Computed values

- pristine Cu(110), MoO2Cl2 adsorbed on a full inhibitor layer of (dimethylamino)trimethylsilane (bound by SiMe3(NMe2) → SiC5H14N* + ½ H2; 1.9 per nm²), less one molecule per cell,, 1.08 nm² cell: r2SCAN+rVV10 nearest-neighbor distance from the molecule's O to surface Cu 1.95 Å, nearest-neighbor distance from the molecule's Cl to surface Cu 2.25 Å, nearest-neighbor distance from the molecule's Mo to surface Cu 2.54 Å, Mo height of the precursor above the pristine layer's top heavy atom -2.8 Å, net molecular charge in the adsorbed state (Bader partitioning) -1.22 e